- wurtzite GaN (P63mc), F on N's site next to Mn on Ga's site, charge -1, spin 5/2, about C1 symmetry, nucleus: Ga with 3 N at 2.00 to 2.06 Å, 3.08 Å from the atom with the most spin: HSE06 hybrid DFT quadrupole coupling eQVzz/h of ⁶⁹Ga -24.7 MHz, field-gradient asymmetry η 0.69, net spin on the atom (in its Voronoi cell) 0.004 electrons, net s spin on the atom (in its PAW sphere) -0.003 electrons, net p spin on the atom (in its PAW sphere) -0.004 electrons, net d spin on the atom (in its PAW sphere) 0.003 electrons